Simulation summary

compound, system, functional, remark, result
"CaTiO3 (perovskite, 8 f.u. cell, 4 Ba in place of Ca, 4 Zr in place of Ti)", "SG P1, 1 SQS cell, unstressed, pc axes a ≤ b ≤ c", r2SCAN+rVV10, not checked against measurements, lattice parameter a 3.981 Å; b-axis length 4.014 Å; lattice parameter c 4.083 Å; cell volume divided by the number of formula units 65.25 Å^3
"RuCp2 adsorbed on AlN(0001), with OH on three in four of the top Al atoms and H2O on the rest", "adsorbed without dissociation, 1.00/nm²", r2SCAN+rVV10, "the slab has an unscreened polarization field; the surface is metastable, as it has a lower form; a bond of the surface opens", shortest adsorbate-surface H(ads)···O(surf) contact (non-bonded) 2.31 Å
reactant complex of the gas-phase abstraction Hf(N(CH3)2)3Cp + H → Hf(CH3NCH2)(N(CH3)2)2Cp + H2, in the doublet electronic state, r2SCAN-D4//ωB97X-D3(BJ), not checked against measurements, relative enthalpy ΔH at 298 K (isolated reactants taken as zero) -55.6 kJ/mol
third transition state in the aqueous cleavage of the Ge-Si bond of Ge(SiH3)2(OH)-SiH3 (a cluster model of SiGe) by OH⁻ with N(CH3)4⁺, "3 further explicit waters, etchant at 1 mol/L, its parts already together, associative path; at this point: H transfer", ωB97M-V/SMD//B3LYP-D4, -, IAO-derived charge of the germanium center 0.82 e; charge of the departing Si atom in the intrinsic atomic orbital basis 0.01 e
a shorted capacitor of wurtzite Al0.67Sc0.33N (0001) between Mo(110) electrodes, "8 cation planes thick, ordered alloy with zigzag chains of the rarer cation, bcc Mo strained to fit the film, abrupt single-domain model, with W in place of the metal of the electrode's first plane at its top interface, polarized toward the top interface", r2SCAN+rVV10, the same calculation in HSE06 missed its lab check, electron barrier Φe at the interface with negative bound polarization charge 1.09 eV; n-type SBH (polarization into the interface) 1.50 eV; p-type SBH (polarization away from the interface) 2.27 eV; depth of the valence-band maximum below the electrode Fermi level (P toward the interface) 1.85 eV
rutile SnO2, "Mo-on-Sn substitution (Mo_Sn), charge +1, spin 1/2, about D2h symmetry, nucleus: O with 1 Mo at 1.99 Å and 2 Sn at 2.10 to 2.11 Å, 1.99 Å from the atom with the most spin, mean of 4 alike", hybrid DFT (HSE06), -, smallest-magnitude principal value of the ¹⁷O hyperfine tensor -3.75 MHz; ¹⁷O principal hyperfine coupling constant (middle by magnitude) 4.81 MHz; largest-magnitude principal value of the ¹⁷O hyperfine tensor 8.68 MHz; core-polarization contribution to the ¹⁷O isotropic hyperfine coupling constant -0.77 MHz
the aqueous cleavage of the Ti-O bond of Ti(OH)2F-OTi(OH)3 (a cluster model of TiO2) by HCl, "3 further explicit waters, etchant at 1 mol/L, its parts already together, a path on which the metal first binds the new group", PBE0-D3(BJ)/SMD//B3LYP-D4, "this method missed its lab check; includes the metal's uptake of water; the metal may hold too few waters; forms with a further bridge, which can be much lower, were left out", "Gibbs free energy of the reactant complex relative to the separated reactants at 25 °C -23.3 kJ/mol; G(TS1) − G(separated reactants) for Ti–Cl formation at 25 °C 23.4 kJ/mol; free energy at 25 °C of the intermediate with the bond unbroken and a new non-aqua ligand on the metal centre, relative to the isolated reactants -5.7 kJ/mol; free energy of the second transition state (Ti–O bond breaking) relative to the isolated reactants at 25 °C 13.8 kJ/mol; Gibbs free energy of the product complex relative to the separated reactants at 25 °C 3.0 kJ/mol"
3C-SiC (F-43m) with Mg on 1.56% of the Si sites (7.6×10²⁰ cm⁻³), "periodic array of neutral dopants, at the undoped r2SCAN lattice, no spin-orbit coupling", DFT (r2SCAN), not checked against measurements; one dopant per cell can't show mixed charge states, ratio of free-carrier concentration in the host bands to dopant concentration 0.00